gaseous NiF(dmamp), name: (1-dimethylamino-2-methyl-2-propoxo)fluoronickel
functional: G0W0@ωB97X-D3(BJ)//ωB97X-D3(BJ)
remark: not checked against measurements
binding energy of the occupied level numbered 43 from the HOMO, degenerate sets counted once: 23.8 eV
binding energy of the occupied level numbered 44 from the HOMO, degenerate sets counted once: 24.7 eV
binding energy of the occupied level numbered 45 from the HOMO, degenerate sets counted once: 29.2 eV
binding energy of the occupied level numbered 46 from the HOMO, degenerate sets counted once: 29.9 eV
binding energy of the occupied level numbered 47 from the HOMO, degenerate sets counted once: 30.1 eV
binding energy of the occupied level numbered 48 from the HOMO, degenerate sets counted once: 33.4 eV